ZrBi (P4/nmm) by r2SCAN+rVV10 → N_4d(EF) of Zr in states/(eV·Zr atom) 0.80, N_6s(EF) of Bi in states/(eV·Bi atom) 0.022, N_6p(EF) of Bi in states/(eV·Bi atom) 0.22